Calculated properties

r2SCAN+rVV10 run on amorphous 44.7ZnO·37.6SnO₂·17.6In₂O₃ (remark: a learned potential made the glass) finished: volumetric mass density = 6.440 g/cm^3, tensile modulus = 109.409 GPa, average cation coordination = 5.236, mean bond distance = 2.077 Å, formation energy per atom (E_form) = -1.713 eV per atom
r2SCAN+rVV10 run on a-Al–Si–O–N (27.7 at.% Al, 14.9 at.% Si, 29.9 at.% O and 27.6 at.% N) (remark: a learned potential made the glass) finished: Cahill minimum lattice thermal conductivity at 300 K = 1.5 W m⁻¹ K⁻¹, Cahill–Pohl κ_min(T → ∞) = 2.1 W m⁻¹ K⁻¹, compressional wave velocity = 8.98 km s⁻¹, shear-wave velocity V_S = 5.02 km s⁻¹
r2SCAN+rVV10 run on amorphous Si60Al40 oxide (remark: a learned potential made the glass) finished: volumetric mass density = 2.418 g/cm^3, tensile modulus = 77.585 GPa, average cation coordination = 4.081, mean bond distance = 1.687 Å, formation energy per atom (E_form) = -3.011 eV per atom
r2SCAN with HSE06's shift run on amorphous 45.4HfO₂·22.7La₂O₃·31.9TiO₂ (remark: a learned potential made the glass) finished: calculated Tauc band gap = 4.576 eV, n at 633 nm = 2.115